(0 1 0)-oriented monoclinic In5N2AsSb2 surface (space group Cm), 4.0 Å thick by DFT-PBEsol -> theoretical minimum direct band gap 1.493 eV
YHOSe (space group P21/m), (110) surface, 12.5 Å film by HISS -> theoretical minimum direct band gap 2.990 eV
(1 0 0)-oriented tetragonal LaBiO2Te surface (space group I4mm), 4.0 Å thick by DFT-HSE06 -> theoretical minimum direct band gap 2.276 eV
(11-20)-oriented rhombohedral In5N4P surface (space group R3m), 7.2 Å thick by r2SCAN+D4+SOC -> theoretical minimum direct band gap 0.621 eV
trigonal Cd3STe2 (space group P3m1) by r2SCAN+D3(BJ)-ATM -> theoretical minimum direct band gap 0.599 eV
(1 0 0)-oriented tetragonal ScHfTaO6 surface (space group P42nm), 4.8 Å thick by DFT-PBEsol -> theoretical minimum direct band gap 4.103 eV
monoclinic Ga4AlP4Sb (space group Cm) by DFT-HSE06 -> theoretical minimum direct band gap 1.504 eV
monoclinic Zr3S2Se4 (space group C2/m), two-dimensional crystal, 2-layer by HSE06+D3(BJ) -> theoretical minimum direct band gap 1.406 eV, reciprocal of the direction-averaged inverse hole effective mass 0.210 m₀
(1 0 0)-oriented triclinic LiCl2 surface (space group P-1), 10.5 Å thick by DFT-HSE06 -> theoretical minimum direct band gap 4.319 eV
orthorhombic In2S3 (space group Imm2) by DFT-PBEsol -> theoretical minimum direct band gap 0.773 eV [expt.: In2S3 (β, tetragonal, spinel type, I41/amd): smallest direct gap = 2.03 eV]
(1 0 1)-oriented tetragonal Zr2N2O surface (space group I4/mmm), 3.8 Å thick by DFT-HSE06 -> theoretical minimum direct band gap 4.326 eV
(11-20)-oriented trigonal BaCaZn2Sn2 surface (space group P-3m1), 4.7 Å thick by DFT-HSE06 (remark: doubtful) -> theoretical minimum direct band gap 0.345 eV
trigonal ZnB2C8N8 (space group P-3m1) by r2SCAN+D4 -> theoretical minimum direct band gap 6.029 eV
monoclinic As2O3 (space group C2), two-dimensional crystal, 4-layer by HSE06+D3 -> theoretical minimum direct band gap 5.258 eV [expt.: bulk As2O3 (monoclinic, P21/c): band gap = 4.0 eV]
(0 1 0)-oriented orthorhombic CsK2Cl3 surface (space group Immm), 9.8 Å thick by DFT-HSE06 -> theoretical minimum direct band gap 5.963 eV
Ag2SnSe3 (space group Fdd2), (010) surface, 19.2 Å film by DFT (LDA) -> theoretical minimum direct band gap 0.234 eV